DFT results

TiN(111), with a full layer of NH in the places of the next N, C atom (in C9H21O3Ti; bonded to H, O and 2 C; one of 3 alike) of the adsorbed product of the step N-H* + Ti(OiPr)4 → N-Ti(OiPr)3* + iPrOH, coverage 1.08 per nm² by r²SCAN ΔSCF on r²SCAN+rVV10 geometries (remark: its lab check passed, but had no case like this; an idealized termination; the product may have lower forms; the hole is probably overscreened in this small cell) → C 1s binding energy (referenced to the Fermi level, calibrated to one measured line) 287.90 eV
OH/H-terminated Si(100)-(2×1) (one of each per dimer, all OH on the same side of the dimer row), C atom (in a molecule with no bond to the surface; bonded to 3 F and C) of intact adsorbed CF3COOH, surface coverage 0.85 nm⁻² by HSE06 ΔSCF on r²SCAN+rVV10 geometries (remark: the surface is metastable, as it has a lower form; at best metastable, as a reacted form is lower; less sure, as electrons probably drifted into a level that the hole pulls down) → C 1s core ionization energy (relative to the vacuum level of the surface with no adsorbate, calibrated using one experimental peak) 297.78 eV
rutile SnO2(110) hydroxylated to 4.7 terminal OH and 4.7 bridging OH per nm², C atom (in C2F3O2; bonded to 3 F and C) of the adsorbed product of the step OH* + CF3COOH → O2CCF3* + H2O, surface coverage 0.78 nm⁻² by HSE06 ΔSCF on r²SCAN+rVV10 geometries (remark: its lab check passed, but had no case like this; the product may have lower forms) → C 1s core ionization energy (relative to the vacuum level of the surface with no adsorbate, calibrated using one experimental peak) 297.52 eV
clean Ru(0001) surface, C atom (bonded to 3 C) of intact adsorbed Pt(MeCp)Me3, surface coverage 0.99 nm⁻² by PBEsol ΔSCF on r²SCAN+rVV10 geometries (remark: its lab check passed, but had no case like this; partly dissociated, with a bond stretched by over 18%; at best metastable, as a reacted form is lower) → C 1s binding energy (referenced to the Fermi level, calibrated to one measured line) 284.19 eV
(-111)-oriented monoclinic HfO2 after surface hydroxylation (2.3 × 10¹⁴ terminal and 2.3 × 10¹⁴ bridging OH groups/cm²), C atom (in C5CrO5; bonded to O and Cr; C-O 1.15 Å, C-Cr 1.84 Å) of the adsorbed product of the step Cr(CO)6 → Cr(CO)5* + CO, surface coverage 0.76 nm⁻² by HSE06 ΔSCF on r²SCAN+rVV10 geometries (remark: its lab check passed, but had no case like this; the product may have lower forms; less sure, as electrons probably drifted into a level that the hole pulls down) → C 1s core ionization energy (relative to the vacuum level of the surface with no adsorbate, calibrated using one experimental peak) 292.21 eV
clean Rh(111) surface, C atom (bonded to H, 2 C and Ru; one of 4 alike) of intact adsorbed Ru(EtCp)2, surface coverage 1.01 nm⁻² by PBEsol ΔSCF on r²SCAN+rVV10 geometries (remark: its lab check passed, but had no case like this; partly dissociated, with a bond stretched by over 18%) → C 1s binding energy (referenced to the Fermi level, calibrated to one measured line) 284.70 eV
(001)-oriented anatase TiO2 after surface hydroxylation (4.7 × 10¹⁴ terminal OH groups/cm²), C atom (in C12H21O2Ti; bonded to 3 H and C; one of 5 alike) of the adsorbed product of the step O-H* + Ti(C5Me5)(OMe)3 → O-Ti(C5Me5)(OMe)2* + MeOH, surface coverage 0.78 nm⁻² by r²SCAN ΔSCF on r²SCAN+rVV10 geometries (remark: its lab check passed, but had no case like this; the real surface's full reconstruction is left out; the product may have lower forms) → C 1s core ionization energy (relative to the vacuum level of the surface with no adsorbate, calibrated using one experimental peak) 290.50 eV
pristine β-Ga2O3(010), C atom (bonded to 3 F and C; C-F 1.32 to 1.41 Å, C-C 1.50 Å) of intact adsorbed hexafluoroacetylacetone (enol), surface coverage 0.73 nm⁻² by PBEsol ΔSCF on r²SCAN+rVV10 geometries (remark: its lab check passed, but had no case like this; the surface is metastable, as it has a lower form; at best metastable, as a reacted form is lower; a bond of the surface opens; less sure, as electrons probably drifted into a level that the hole pulls down) → C 1s core ionization energy (relative to the vacuum level of the surface with no adsorbate, calibrated using one experimental peak) 298.32 eV
silylated SiO2 (α-cristobalite, (101) face) with 2.4 –OSi(CH₃)₃ and 2.4 residual OH per nm², C atom (in a molecule with no bond to the surface; bonded to 3 H and Hf) of intact adsorbed Hf(MeCp)2Me(OMe), surface coverage 0.61 nm⁻² by HSE06 ΔSCF on r²SCAN+rVV10 geometries (remark: its lab check passed, but had no case like this; one of several forms of this termination) → C 1s core ionization energy (relative to the vacuum level of the surface with no adsorbate, calibrated using one experimental peak) 287.52 eV
(100) surface of Si0.5Ge0.5 with each dimer capped by OH at silicon and H at germanium, the groups alternating sides along the row, C atom (in C5H2F6O2; bonded to O and 2 C) of reacted hexafluoroacetylacetone (enol) (inserted into a surface Ge-Si bond), surface coverage 0.82 nm⁻² by r²SCAN ΔSCF on r²SCAN+rVV10 geometries (remark: its lab check passed, but had no case like this; one random arrangement of the alloy; other products may be lower; less sure, as electrons probably drifted into a level that the hole pulls down) → C 1s core ionization energy (relative to the vacuum level of the surface with no adsorbate, calibrated using one experimental peak) 291.07 eV
hydroxylated α-Al2O3(0001) surface with 15.3 bridging OH groups per nm², C atom (in C4H10AlO2; bonded to 3 H and O) of the adsorbed product of the step O-AlMe(OiPr)* + H2O2 → O-Al(OMe)(OiPr)* + H2O (earlier: AlMe2(OiPr) monomer binds at O-H and loses Me as CH4), surface coverage 0.73 nm⁻² by HSE06 ΔSCF on r²SCAN+rVV10 geometries (remark: its lab check passed, but had no case like this; the product may have lower forms) → C 1s core ionization energy (relative to the vacuum level of the surface with no adsorbate, calibrated using one experimental peak) 290.23 eV
hydroxylated monoclinic ZrO2(-111), with 4.5 bridging OH per nm², C atom (bonded to 2 H and 2 C) of intact adsorbed Si(nPr)Cl3, coverage 0.75 per nm² by HSE06 ΔSCF on r²SCAN+rVV10 geometries (remark: its lab check passed, but had no case like this; partly dissociated, with a bond stretched by over 18%; at best metastable, as a reacted form is lower; a bond of the surface opens) → C 1s core ionization energy (relative to the vacuum level of the surface with no adsorbate, calibrated using one experimental peak) 289.24 eV
β-Si3N4(0001) surface with 6.0 NH2 and 6.0 NH groups per nm², C atom (in a molecule with no bond to the surface; bonded to N and 3 C; one of 2 alike) of intact adsorbed SiH2(NHtBu)2, surface coverage 0.67 nm⁻² by HSE06 ΔSCF on r²SCAN+rVV10 geometries (remark: its lab check passed, but had no case like this) → C 1s core ionization energy (relative to the vacuum level of the surface with no adsorbate, calibrated using one experimental peak) 290.38 eV
Ge(100)-(2×1), with one H on each dimer atom, C atom (in CH3; bonded to 3 H, and to Ge of the surface) of reacted InMe3 (split into C2H6In (on Ge) and CH3 (on Ge)), coverage 0.78 per nm² by PBEsol ΔSCF on r²SCAN+rVV10 geometries (remark: its lab check passed, but had no case like this; other products may be lower) → C 1s core ionization energy (relative to the vacuum level of the surface with no adsorbate, calibrated using one experimental peak) 289.06 eV
hydroxylated hexagonal La2O3(0001) with a surface OH concentration of 10.0 × 10¹⁴ cm⁻², C atom (in C9H24N3Zr; bonded to 3 H and C; one of 3 alike) of the adsorbed product of the step O-H* + Zr(NEtMe)4 → O-Zr(NEtMe)3* + HNEtMe, surface coverage 0.83 nm⁻² by PBEsol ΔSCF on r²SCAN+rVV10 geometries (remark: its lab check passed, but had no case like this; one of several forms of this termination; the surface is metastable, as it has a lower form; the product may have lower forms; a little less sure, as it converged slowly) → C 1s core ionization energy (relative to the vacuum level of the surface with no adsorbate, calibrated using one experimental peak) 288.80 eV
hydroxylated wurtzite ZnO(10-10) with 3.0 terminal OH, 3.0 bridging OH and 3.0 H2O per nm², C atom (in C4H12NSi; bonded to 2 H, N and C; one of 2 alike) of the adsorbed product of the step O-H* + SiH2(NEt2)2 → O-SiH2(NEt2)* + HNEt2, surface coverage 0.75 nm⁻² by PBEsol ΔSCF on r²SCAN+rVV10 geometries (remark: its lab check passed, but had no case like this; the product may have lower forms) → C 1s core ionization energy (relative to the vacuum level of the surface with no adsorbate, calibrated using one experimental peak) 290.03 eV
amorphous InGaZnO4 bearing 6.9 OH groups per square nanometer, C atom (in C6H16HfN2; bonded to 2 H, N and C; one of 2 alike) of the adsorbed product of the step O-H* + O-Hf(NEtMe)3* → (O)2Hf(NEtMe)2* + HNEtMe (earlier: Hf(NEtMe)4 binds at O-H and loses NEtMe as HNEtMe), surface coverage 0.86 nm⁻² by PBEsol ΔSCF on r²SCAN+rVV10 geometries (remark: its lab check passed, but had no case like this; one small patch, and a learned potential made the glass; the surface is metastable, as it has a lower form; the product may have lower forms) → C 1s core ionization energy (relative to the vacuum level of the surface with no adsorbate, calibrated using one experimental peak) 290.50 eV
AlN(0001) slab with three F adatoms per four first-layer Al atoms, C atom (bonded to 2 C and N) of intact adsorbed aniline, surface coverage 1.00 nm⁻² by PBEsol ΔSCF on r²SCAN+rVV10 geometries (remark: its lab check passed, but had no case like this; the slab has an unscreened polarization field; the slab's own field lowers the top's lines by roughly 0.55 eV against the substrate's; a bond of the surface opens) → C 1s core ionization energy (relative to the vacuum level of the surface with no adsorbate, calibrated using one experimental peak) 292.72 eV
clean Cu(111) surface, C atom (bonded to 4 C; one of 2 alike) of intact adsorbed 2,2,6,6-tetramethyl-3,5-heptanedione (enol), surface coverage 0.67 nm⁻² by PBEsol ΔSCF on r²SCAN+rVV10 geometries (remark: its lab check passed, but had no case like this) → C 1s binding energy (referenced to the Fermi level, calibrated to one measured line) 285.47 eV
(2×1)-reconstructed bare diamond(100) surface with unbuckled dimers, C atom (bonded to 2 O and C, and to C of the surface) of intact adsorbed acetic acid, surface coverage 0.99 nm⁻² by r²SCAN ΔSCF on r²SCAN+rVV10 geometries (remark: a lower magnetic state wasn't used; at best metastable, as a reacted form is lower) → C 1s core ionization energy (relative to the vacuum level of the surface with no adsorbate, calibrated using one experimental peak) 293.02 eV, E_B(C 1s) − E_B(substrate C 1s) 2.06 eV, initial-state contribution to the C 1s core-level shift relative to the substrate peak 1.43 eV, C 1s final-state shift vs. the substrate line 0.63 eV
Ir(111) surface with a 1/4 ML (2×2) oxygen overlayer in fcc hollow sites, C atom (bonded to 3 H and Si; one of 3 alike) of intact adsorbed SiMe3(OH), surface coverage 0.98 nm⁻² by PBEsol ΔSCF on r²SCAN+rVV10 geometries (remark: its lab check passed, but had no case like this) → C 1s binding energy (referenced to the Fermi level, calibrated to one measured line) 283.72 eV
clean Co(0001) surface, C atom (in CH3N; bonded to 3 H and N) of the adsorbed product of the step NMe2* → NMe* + CH3* (earlier: NMe2 is adsorbed alone), surface coverage 1.19 nm⁻² by PBEsol ΔSCF on r²SCAN+rVV10 geometries (remark: its lab check passed, but had no case like this; the product may have lower forms) → C 1s binding energy (referenced to the Fermi level, calibrated to one measured line) 285.12 eV
pristine In0.5Ga0.5As(110), C atom (bonded to 3 H and N; one of 2 alike) of intact adsorbed SiMe3(NMe2), surface coverage 0.69 nm⁻² by PBEsol ΔSCF on r²SCAN+rVV10 geometries (remark: its lab check passed, but had no case like this; the alloy is an ordered stand-in) → C 1s core ionization energy (relative to the vacuum level of the surface with no adsorbate, calibrated using one experimental peak) 290.44 eV
bare Ta(110), C atom (in C4O4W; bonded to O and W, and to 3 Ta of the surface; C-O 1.43 Å, C-W 2.15 Å, C-surface Ta 2.21 to 2.45 Å) of the adsorbed product of the step W(CO)5* → W(CO)4* + CO* (earlier: W(CO)6 dissociates at its bond to CO), coverage 0.81 per nm² by r²SCAN ΔSCF on r²SCAN+rVV10 geometries (remark: its lab check passed, but had no case like this; the product may have lower forms) → C 1s binding energy (referenced to the Fermi level, calibrated to one measured line) 284.08 eV